PBEsol ΔSCF on r2SCAN+rVV10 geometries gives a surface Al atom (bonded to 4 N; 2.6 Å below the surface's top heavy atom; one of 6 alike) of (10-10) surface of AlN with one OH group bound to each outermost aluminum atom and one hydrogen atom to each outermost nitrogen atom (remark: its lab check passed, but had no case like this; the surface is metastable, as it has a lower form) an aluminum 2p3/2 core-electron binding energy shift (ΔCEBE) from the same level in the substrate of 0.19 eV.
RPBE ΔSCF on r2SCAN+rVV10 geometries predicts that a surface Al atom (bonded to 6 Ni and 4 Al, and to Cl of the adsorbate; level with the adsorbate-free surface's top heavy atom) beside adsorbed atomic Cl on clean (110) surface of NiAl (areal coverage of 1.08 per square nanometer) (remark: its lab check passed, but had no case like this) has an aluminum 2p3/2 core-electron binding energy shift (ΔCEBE) from the same level in the substrate of 0.43 eV.
r2SCAN ΔSCF on r2SCAN+rVV10 geometries predicts that a surface Al atom (bonded to 6 Ru and 4 Al, and to W of the adsorbate; 0.1 Å below the adsorbate-free surface's top heavy atom; one of 2 alike) beside reacted WCl6 (split into Cl4W (on Al and Ru) and 2 × Cl (on Al and Ru)) on bare RuAl(110) (coverage 1.00 per nm²) (remark: its lab check passed, but had no case like this; other products may be lower) has an aluminum 2p3/2 core-electron binding energy shift (ΔCEBE) from the same level in the substrate of 0.37 eV, an Al 2p3/2 core-level shift excluding final-state screening, relative to the same line of the substrate of 0.54 eV and a final-state term of ΔEB(Al 2p3/2) relative to the substrate peak of -0.17 eV.
HSE06 ΔSCF on r2SCAN+rVV10 geometries predicts that an Al atom (bonded to 2 C and Cl) of gaseous chlorodimethylaluminium (AlMe2Cl) (in the isolated-molecule limit) (remark: its lab check passed, but lacked some of these elements) has an Al 2p3/2 chemical shift referenced to the aluminum atom bonded to 3 Cl in the free AlCl3 molecule of -2.20 eV.
PBEsol ΔSCF on r2SCAN+rVV10 geometries predicts that a surface Al atom (bonded to 3 O and H; 0.3 Å above the adsorbate-free surface's top heavy atom; one of 2 alike) beside reacted SiH4 (split into SiH3 (on Al and O) and H (on Al)) on bare α-Al2O3(0001) (coverage 0.73 per nm²) (remark: its lab check passed, but had no case like this; other products may be lower) has an aluminum 2p3/2 core-electron binding energy shift (ΔCEBE) from the same level in the substrate of 0.05 eV.
r2SCAN ΔSCF on r2SCAN+rVV10 geometries gives an Al atom (in C9H23Al2O2; bonded to 2 O and C, and to O of the surface) of the adsorbed product of the step O-SiMe3* + [AlMe2(OiPr)]2 → O-Al2Me3(OiPr)2* + SiMe4 (earlier: SiMe3(NMe2) binds at O-H and loses NMe2 as HNMe2) on α-cristobalite SiO2(101) with 4.9 single silanols per nm² (coverage 0.61 per nm²) (remark: not checked against measurements; the product may have lower forms) a core-level Al 2p3/2 binding-energy shift (relative to Al bonded to 2 O and 2 C in gaseous [AlMe2(OiPr)]2) of 0.67 eV, an initial-state part of the Al 2p3/2 shift (relative to Al bonded to 2 O and 2 C in gaseous [AlMe2(OiPr)]2) of 1.11 eV and a final-state (screening) part of the Al 2p3/2 shift (relative to Al bonded to 2 O and 2 C in gaseous [AlMe2(OiPr)]2) of -0.44 eV.